First-principles data

Q: What does r2SCAN+rVV10 give for the band of the twist of SiH2 bonded to C and Si (mixed with the antisymmetric Si-C stretch of C bonded to four Si; one mode per cell) at the reacting site after the step Si2H6(g) → Si2H5* + H* (at the two atoms of one dimer (bare Si and bare C)) on clean Si(001)-2×1 (2.4 nm² cell) (remark: not checked against measurements; the product may have lower forms)?
A: The IR band intensity per simulation cell (electric field along the surface normal) is 0.9 km/mol.